DFT results

At the DFT-LDA level, Ba3RaO4 (space group Pm-3m, cubic) shows a density of 7.07 g/cc and a signed distance to the hull of all other phases (positive above) of 21 meV atom⁻¹.
According to r2SCAN meta-GGA, W2IrScY2O12 (space group P21, monoclinic) has a shear modulus μ of 82 GPa and a modulus of elasticity in tension of 213 GPa.
According to HSE06 hybrid DFT, In3ScO6 (space group Ia-3, cubic) has a cell volume per atom of 12.8 Å^3/atom.
According to a search for surface states (r²SCAN), BeSi4O9 (space group C2, monoclinic) (remark: may differ on a face or cut of like energy; a learned potential puts a cut that couldn't be used 0.95 J/m² lower) has a theoretical portion of the bandgap spanned by surface states of 4.20 eV, a theoretical band gap narrowing due to occupied surface states of 2.91 eV and a theoretical extension of empty surface states into the gap from the conduction band edge of 1.29 eV.
At the r2SCAN meta-GGA level, NaCa5GeAsO2 (space group Pmma) shows a density of 3.32 g/cc, a signed distance to the hull of all other phases (positive above) of 25 meV atom⁻¹ and an E_coh of 4.21 eV atom⁻¹.
As measured, Ca3N2 (hexagonal) has a density of 2.63 g/cm³ (290 K). At the r2SCAN meta-GGA level, Ca3N2 (space group C2/m) shows a density of 2.88 g/cc, a signed distance to the hull of all other phases (positive above) of 39 meV atom⁻¹ and an E_coh of 4.08 eV atom⁻¹.
According to revTPSS, MoScN2 (space group Pnma, orthorhombic) has a net magnetization of 0.00 μB/atom.
According to DFT (PBEsol), Os2Re6HfScHo2 (10-10) (space group P3m1, trigonal) has a surface energy of 2.60 J m⁻².
According to r2SCAN meta-GGA, CuMgAs (111) (space group P4/nmm, tetragonal) has a surface energy of 0.64 J m⁻².
According to r²SCAN+rVV10, InLa4RbTe4 (space group C2/m, monoclinic) has a density of 5.72 g/cc, a signed distance to the hull of all other phases (positive above) of 34 meV atom⁻¹, an E_coh of 4.58 eV atom⁻¹ and a DOS at EF of 0.32 per eV per atom.
According to r²SCAN+rVV10, Ba4SiTeSe (space group I212121, orthorhombic) has an E_f of -1.45 eV atom⁻¹.
At the r2SCAN meta-GGA level, NbHfMg3La3O12 (space group Ia-3, cubic) (remark: with most of the surface rearranged) shows a ⟨γ⟩_Wulff of 1.35 J m⁻², a degree of flatness of the equilibrium particle shape of 1, an elongation of the equilibrium crystal habit of 1 and a formation energy of a 5 nm nanoparticle of -3.280 eV atom⁻¹.
At the r2SCAN meta-GGA level, L21 SnNbNi2 shows an E_f of -0.20 eV atom⁻¹.
According to r²SCAN+rVV10, ZnCdMg2Se4 (space group I-42m, tetragonal) has a cell volume per atom of 25.6 Å^3/atom.
At the r2SCAN meta-GGA level, the (110) surface of CuZn2GaTe4 (space group Pc) shows a surface energy of 0.29 J m⁻².
At the r2SCAN meta-GGA level, Al2AgF7 (space group P-1, triclinic) shows a theoretical VBM–CBM gap of 3.27 eV.
According to HSE06 hybrid DFT, BeZnO2 (space group P41212, tetragonal) has an E_f of -2.15 eV atom⁻¹.
According to r2SCAN meta-GGA, Rh4CsGe2As (space group P4/nmm, tetragonal) has a cell volume per atom of 21.1 Å^3/atom.
According to r2SCAN meta-GGA, Pt3Ni (space group R-3m, rhombohedral) has a signed distance to the hull of all other phases (positive above) of 9 meV atom⁻¹ and a DOS at EF of 0.82 per eV per atom.
According to derived from HSE06, and from the study of a defect (r²SCAN, against HSE06's band edges, with one trapped carrier's self-interaction removed), yttrium-site calcium (Ca(Y)) in Th5Y5La5H4O20F6 (space group Cm, monoclinic) has a depth of the dopant acceptor level from the nearest band edge of 1.02 eV.
At the r2SCAN meta-GGA level, SnMg22Te24 (space group Amm2, orthorhombic) shows an E_f of -0.99 eV atom⁻¹.
When As2Te2Se (amorphous) is measured, the optical gap is 1.2 eV (absorption gap extrapolated to 0 K). At the HSE06 hybrid DFT level, As2Te2Se (space group R-3m, rhombohedral) shows a theoretical VBM–CBM gap of 0.83 eV.
At the r²SCAN+rVV10 level, Hf12CsSb4Te4 (space group Cmmm, orthorhombic) shows an E_f of -0.58 eV atom⁻¹.
According to r2SCAN meta-GGA, Sr2As7I (space group P21/m, monoclinic) has a cell volume per atom of 28.3 Å^3/atom.